DFT results

1. 2H-SnS2: RPBE (remark: it relaxed far from the starting structure; of the electrons alone, at long wavelengths) RI 2.26, Δn 0.927; vs observed: refractive index 2.85 (at 589 nm, middle principal value), size of the birefringence 0.69 (CdI2 type, single crystal, at 690 nm)
2. CdMoTeO6 in P-421m, lattice parameters and atomic positions from r2SCAN+rVV10: PBEsol with its own U and V calculated energy gap 3.57 eV; vs observed: band gap 3.59 eV (tetragonal)
3. La4FeSb2S10 in Pbcm, with r2SCAN cell and atomic positions: HISS calculated lowest direct bandgap 2.80 eV
4. rock-salt SnTe in Fm-3m: BLYP frequency of the highest optical mode at Γ with LO–TO splitting 97.7 cm⁻¹, LO(Γ) frequency 97.7 cm⁻¹; vs observed: zone-centre LO phonon 17.2 meV (rock salt, 4 K)
5. filled skutterudite PrRu4P12: optB88-vdW volume 15.8 Å³/atom
6. CoP3 in Im-3: BEEF-vdW effective isotropic shear modulus μ 114 GPa, E (polycrystalline average) 269 GPa, isotropic Poisson's ratio 0.179, second-order elastic constant C11 300 GPa, second-order elastic constant C12 59.4 GPa, second-order elastic constant C13 59.4 GPa
7. Ce7Ni3 in P63mc: PBE+D3 (remark: it relaxed far from the starting structure) bulk modulus 57 GPa; vs observed: bulk modulus 24.6 GPa (298 K)
8. RhSn2 in I4/mcm, on the r2SCAN structure: RPA cohesive energy 4.56 eV per atom